Simulation summary

The reaction Al* + 3 F* + 3 H2O(g) → Al vacancy + Al(OH)3(g) + 3 HF(g) at a top Al atom (originally bonded to 3 O and 3 F) on fluorinated α-Al2O3 (0001) surface with an F coverage of 15.3 nm⁻² (1.37 nm² slab cell) was studied in r²SCAN+rVV10 (remark: this method missed its lab check on which materials etch), where its overall reaction energy per atom removed equals 6.31 eV.
The reaction Al* + 3 F* + 2 SiH4(g) → Al vacancy + AlH2F(g) + 2 SiH3F(g) at a top Al atom (originally bonded to 5 F) on α-AlF3(01-12) at its fivefold site (1.92 nm² cell) was studied in r²SCAN+rVV10 (remark: this method missed its lab check on which materials etch), where its overall reaction energy per atom removed equals 6.85 eV.
The etch reaction HfF4(s) + 2 H2(g) → HfH2F2(g) + 2 HF(g) of bulk HfF4 in C2/c was studied in HSE06-D3(BJ)//r²SCAN+rVV10 (remark: only r2SCAN+rVV10 has a lab check's verdict), where its overall reaction energy per atom removed equals 6.48 eV.